DFT results

r2SCAN predicts that CaCuAs2 (space group Pnma) has a net moment of 0.00 μB per atom.
HSE06 gives BaSb₂Se₄ (space group No. 14) a calculated least direct gap of 1.86 eV and a calculated band gap with spin-orbit coupling of 1.57 eV.
r2SCAN predicts that La₅Zr₃N₈ (space group No. 166) has an energy of formation of -1.65 eV per atom.
band alignment (HSE06, as a correction to r²SCAN) predicts that a (101)-oriented surface of Zn₃Mo₂O₉ (space group No. 11) (remark: about 1.2 eV less on a face of like energy) has a barrier for electrons from cubic SiC by HSE06 of 1.09 eV and a limiting barrier from cubic SiC by HSE06 at the most stable face of 1.09 eV.
r²SCAN+rVV10 predicts that Ni₃Cu₇ (space group No. 12) has a density of 9.42 g/cm³, an energy above competing phases of 38 meV/atom, a cohesive energy of 4.33 eV/atom and a states at Fermi level of 0.51 per eV per atom.
r2SCAN gives Ag₁₃Au₃ (space group No. 38) a bulk modulus of 111 GPa.
r²SCAN+rVV10 predicts that the (114) surface of scheelite SrWO4 (space group I41/a) has a surface energy of 0.82 J/m².
HSEsol predicts that TaZn₇Ge₈As₁₂P₄ (space group No. 1) has a largest atomic moment of 0.40 μB and a magnetisation of 0.02 T.
r2SCAN predicts that Y5Sb4S (space group I4/m) has a shear modulus of 43 GPa and a Young's modulus of 107 GPa.
r²SCAN+rVV10 gives LiMg2GaTe4 (space group I-42m) a volume of 31.6 Å³ per atom.
a learned potential, on slabs that it relaxed and DFT didn't predicts that SrAlSiN₃ (space group No. 4) has a mean surface energy of the equilibrium shape, from slabs that a learned potential relaxed and DFT didn't of 1.90 J/m², a share of the equilibrium shape on its main form of face, from slabs that a learned potential relaxed and DFT didn't of 25 %, a flatness of the equilibrium shape, from slabs that a learned potential relaxed and DFT didn't of 1.447, an elongation of the equilibrium shape, from slabs that a learned potential relaxed and DFT didn't of 1.04 and a sphericity of the equilibrium shape, from slabs that a learned potential relaxed and DFT didn't of 0.91.
r2SCAN gives a (150)-oriented surface of Ca₂InN (space group No. 63) a surface energy of 0.65 J/m².
r²SCAN+rVV10 predicts that GaCrTeO₆ (space group No. 102) has a largest atomic moment of 2.39 μB, a magnetisation of 0.00 T and a lead of parallel spins over the best other order of -2 meV per magnetic atom.
r2SCAN predicts that Co₄Ni₁₅Ge (space group No. 123) has a density of 9.19 g/cm³, an energy above competing phases of 30 meV/atom, a cohesive energy of 4.66 eV/atom and a states at Fermi level of 0.99 per eV per atom.
RPBE gives a (201)-oriented surface of Y₃HfN₄ (space group No. 65) an adsorption energy of O by RPBE of -0.389 eV.
r²SCAN+rVV10 gives Sc4GaS3 (space group I4/mmm) a volume of 18.4 Å³ per atom.